Computed values

SOGGA predicts that the CuGa2AsSe2 (010) surface (space group No. 36) (6.8 Å thick) (remark: doubtful: it includes the strain energy of another functional's geometry) has a surface energy of 0.3 J m⁻².
PBEsol predicts that Sc3Al2As3Se3 (space group No. 25) has a me* of 0.69 mₑ.